PBEsol run on Mn-Fe-Pd compound Mn2Fe3Pd (C2/m, No. 12) (remark: doubtful) finished: bulk modulus = 177 GPa
HSE06 run on Rb2PdBr3I (Amm2, No. 38) finished: bulk modulus = 9 GPa
PET-OMat-S (machine-learned potential) run on Hf5PtZn4 (P4/mmm) finished: bulk modulus = 122 GPa
r2SCAN run on TaNb3Mo4 (P2/m) finished: bulk modulus = 226 GPa
MACE-MPA-0 (machine-learned potential) run on Rb2NiBr4Cl2 (I4/mmm, No. 139) finished: bulk modulus = 11 GPa
PBEsol run on Ti6CSb2 (Fm-3m, No. 225) finished: bulk modulus = 144 GPa
r2SCAN run on Sc2VAsO8 (I-4m2, No. 119) finished: bulk modulus = 163 GPa
PBEsol run on Ti5Pd (P2/m) finished: bulk modulus = 133 GPa
PBEsol run on Sc-Ru-Ni compound Sc2RuNi (P4/mmm, No. 123) finished: bulk modulus = 136 GPa
r2SCAN run on HfTa2Si2 (P4/mbm) finished: bulk modulus = 200 GPa
MACE-MPA-0 (machine-learned potential) run on Pd5Te (Cmmm) finished: bulk modulus = 139 GPa
AM05 run on antiperovskite Sr3SnO (Pm-3m) finished: bulk modulus = 47 GPa
HSE12 run on lithium strontium bismuth antimonide Li4Sr4Bi3Sb (I4mm, No. 107) finished: bulk modulus = 33 GPa
SevenNet-0 (machine-learned potential) run on Ta-Nb-Ru compound Ta2Nb3Ru (Cmmm, No. 65) finished: bulk modulus = 199 GPa
PET-OMat-S (machine-learned potential) run on Y3RhPd2In2Sn (Amm2, No. 38) finished: bulk modulus = 90 GPa
MACE-MPA-0 (machine-learned potential) run on Ga3AlP3Sb (R3m, No. 160) finished: bulk modulus = 72 GPa
PBEsol run on calcium nickel oxide Ca2NiO4 (Fd-3m, No. 227) finished: bulk modulus = 119 GPa
MACE-MPA-0+D3(BJ) (machine-learned potential) run on In7GaAl2P8Sb2 (Pm, No. 6) finished: bulk modulus = 69 GPa
MACE-MPA-0 (machine-learned potential) run on Pt7Cu5 (Pmm2) finished: bulk modulus = 204 GPa
r2SCAN run on calcium yttrium oxide CaY2O4 (Fd-3m, No. 227) finished: bulk modulus = 120 GPa
MACE-MPA-0 (machine-learned potential) run on Y3MnAl3SiGe (P-6, No. 174) finished: bulk modulus = 78 GPa
LDA run on manganese platinum oxide MnPt3O8 (R-3m, No. 166) (remark: not the ground state) finished: bulk modulus = 81 GPa
PBEsol run on lanthanum iridium germanide LaIrGe (P2_13, No. 198) finished: bulk modulus = 114 GPa
PBEsol run on BeZnSi2As4 (I-4, No. 82) finished: bulk modulus = 78 GPa
PET-OMat-S (machine-learned potential) run on indium aluminum sulfide InAlS2 (P-1, No. 2) finished: bulk modulus = 15 GPa
MACE-MPA-0 (machine-learned potential) run on Sn4Ge10SiC (P1, No. 1) finished: bulk modulus = 62 GPa
PBEsol run on InAl4As2Sb3 (R3m, No. 160) finished: bulk modulus = 56 GPa
SevenNet-0 (machine-learned potential) run on Zn7S5Te2 (Cm, No. 8) finished: bulk modulus = 60 GPa
PET-MAD-S 1.6+D3(BJ) (machine-learned potential) run on Cs2NaLiGe2F12 (C2, No. 5) finished: bulk modulus = 28 GPa
PBEsol run on Au-Ag compound Au4Ag (C2/m, No. 12) finished: bulk modulus = 163 GPa
PET-OMat-S (machine-learned potential) run on Pd-Au-Sn compound Pd2Au3Sn2 (C2/m, No. 12) finished: bulk modulus = 99 GPa
SevenNet-0 (machine-learned potential) run on Cd2SnPbPAs3 (P1) finished: bulk modulus = 44 GPa